Simulation summary

compound & case & theory & remark & binding energy (positive if bound) relative to 2 separate atoms of interstitial F 5.2 Å into the GaN (Fermi level at the VBM of GaN) [eV] \\
\hline
V_N–2F complex near the SiO$_{2}$/GaN(1-100) interface & 0.5 Å into the GaN from interface 1 & DFT-r2SCAN & one site in one model; the defect moves or rebonds away from this site; includes a wider rearrangement of the stack; not checked against measurements & 8.49 \\